{"compound": "NaSrSbSe3", "space_group": "P1", "method": "r2SCAN+rVV10", "crystallographic density Dx [g/cc]": 4.58, "signed distance to the hull of all other phases (positive above) [meV per atom]": 23, "cohesive energy [eV/atom]": 3.60}
{"compound": "CdSc4Hf(AsO4)6", "space_group": "C2", "method": "r2SCAN", "bulk elastic modulus [GPa]": 171}
{"compound": "LaBi7S16", "space_group": "Cm", "system": "spin-unpolarized", "method": "vdW-DF-cx", "E_f [eV/atom]": -0.53}
{"compound": "ScMnCo", "space_group": "Imma", "method": "r2SCAN", "computed bandgap energy [eV]": 0.00}
{"compound": "RuBi2", "space_group": "Pnnm", "method": "r2SCAN+rVV10", "magnetic moment per atom [μB per atom]": 0.00}
{"compound": "GaSBr(0 1 0)", "space_group": "Pca2_1", "method": "r2SCAN+rVV10", "E_surf [J/m²]": 0.11}
{"compound": "Ba4Au2Sc2HfO8", "space_group": "I4/mmm", "method": "r2SCAN", "volume [Å3/atom]": 17.5}
{"compound": "SrSn3(PO4)4", "space_group": "P21", "method": "PBEsol", "bulk elastic modulus [GPa]": 55}